3C-silicon carbide, Cr interstitial, q = +1, 5 unpaired spins by r²SCAN -> Cr–C interatomic distance (4 closest C neighbours) 1.98 Å, Cr–C bond-stretching stiffness for each of the 4 C atoms closest to Cr 13.0 eV/Å², Cr–Si interatomic distance (6 closest Si neighbours) 2.33 Å, Cr–Si bond-stretching stiffness for each of the 6 Si atoms closest to Cr 7.5 eV/Å²
magnesium oxide (MgO), Sn dopant on a Mg site, charge +1, spin 1/2, about Oh symmetry, nucleus: Mg with 6 O at 2.09 to 2.11 Å, 5.96 Å from the atom with the most spin, mean of 12 alike by HSE06 (remark: this charge is never the stable one; the isotropic part lacks core polarization) -> isotropic HFCC of magnesium-25 -0.59 MHz, anisotropic ²⁵Mg hyperfine coupling constant b (A∥ = a + 2b) -0.02 MHz
aqueous cleavage of the Si-Sb bond of Si(OH)3-SbH2 (a cluster model of antimony-doped silicon) by HF, 3 additional explicit water molecules, 1 M etchant, associative mechanism by r²SCAN-D4/SMD//B3LYP-D4 (remark: this method missed its lab check) -> overall free-energy barrier ΔG‡ (25 °C, largest climb from the reactants or any earlier minimum) 46.5 kJ/mol, lg(k/s⁻¹) per bond from Eyring theory at 25 °C and c(etchant) = 1 mol/L 4.6
amorphous phase of In-Ga-Zn-O with 10:1:1 cation stoichiometry, O atom (bonded to 4 In; 3.78 Å from the defect) at an O vacancy holding one H (charge -1; as H on metal; the missing O was bonded to 3 In; nearest metals In at 1.8 Å, In at 2.2 Å, In at 2.2 Å, In at 2.9 Å and In at 3.6 Å) by HSE06 on r²SCAN geometries (remark: such values missed their lab check; a learned potential made the glass; it may ionize in a larger cell; metals trap two of the electrons, and in HSE06 such forms are almost never as stable as charge +1) -> ¹⁷O NMR quadrupolar coupling parameter C_Q 2.35 MHz
corundum (aluminum oxide), Zr dopant on an Al site complexed with a Zn dopant on an Al site, charge +1, spin 1/2, about C1 symmetry, nucleus: Zn with 5 O at 1.88 to 2.23 Å, part of the defect, 2.41 Å from the atom with the most spin by DD-PBE0 on HSE06 geometries -> quadrupole coupling constant of ⁶⁷Zn 31.8 MHz, Voronoi atomic spin population ρ 0.017 electrons
hexagonal molybdenum monocarbide (MoC) [P-6m2], migration of the Be interstitial by RPBE on r²SCAN geometries (remark: not checked against measurements) -> migration energy in the (001) plane 4.26 eV, Em (3D), upper bound 5.79 eV, highest saddle-point energy along the Be diffusion path relative to bulk Be 4.71 eV
SiO2(101) (α-cristobalite, 4.9 single silanols/nm²), band of the symmetric C-H stretch of CH2 bonded to C and O (the lower in wavenumber of 2 such; one mode per cell) at the reacting site after the step O-HfCl3* + glycol → O-HfCl2(OCH2CH2OH)* + HCl (earlier: HfCl4 binds at O-H and loses Cl as HCl), lateral cell size 1.6 nm² by PBEsol (remark: not checked against measurements; another conformer than in r2SCAN+rVV10; the product may have lower forms; rough, from few k-points) -> in-plane IR intensity per cell (x + y) 90 km/mol
amorphous In-Ga-Zn oxide (In:Ga:Zn = 2:3:1), O atom (neighbours In at 2.06 Å (which has 6 O), In at 2.09 Å (4 O), In at 2.12 Å (6 O); 3.33 Å from the defect) at an O vacancy with one H 4.0 Å away (charge 0; as H on metal; the missing O was bonded to 2 In and 2 Ga; the metals nearest to the vacant site are In at 1.7 Å, Zn at 1.8 Å, Ga at 2.2 Å, Ga at 3.2 Å and Ga at 3.6 Å) by LAK on r²SCAN geometries (remark: a learned potential made the glass; it may ionize in a larger cell; this form is never the stable one in HSE06) -> s contribution to the local spin moment in the PAW sphere 0.006 electrons, p spin population ρp inside the atom's PAW sphere 0.053 electrons
subsurface interstitial O under the Cu(111) surface, the most weakly bound atom of an adsorbed layer of 9.9 O atoms/nm² (5 per cell), with the others left on the surface, most stable site 2.15 to 4.3 Å deep by rev-vdW-DF2 (remark: this method missed its lab check on pure metals; the layer reconstructs the surface, and other reconstructions may be lower; a whole plane shifted sideways, so it may depend on the slab's size; metastable, as a structure with a displaced host atom lies lower; reference state: metastable, as a structure with a displaced host atom lies over 1 eV lower) -> energy with respect to surface-adsorbed O -0.54 eV
C-substituted o-ZrO2 (Pca2₁, polar) with C on 3.12% of anion sites and compensating vacancies on 3.12% of O sites, no applied stress or strain, modeled with a Zr32C2O60 cell by PBEsol (remark: not checked against measurements) -> bulk modulus (Voigt–Reuss–Hill average) 209 GPa, Hill-averaged shear modulus 92 GPa
zinc-blende GaAs [F-43m], interstitial As, net spin 1 μB at charge 0 and 0 μB at charge -1, in a metastable form at charge 0 by HSE06 -> acceptor level (0/1−) above Ev 0.92 eV, acceptor level (0/1−) below Ec 0.43 eV
gas-phase protolysis MgCp2 + CH3OH → Mg(CH3O)Cp + CpH by ωB97X-D3(BJ) -> ΔS‡(298 K, 1 bar) relative to separated reactants on the singlet surface -142.1 J/(mol K), zero-point vibrational energy contribution to the enthalpy of activation from separated reactants along the singlet path -8.7 kJ/mol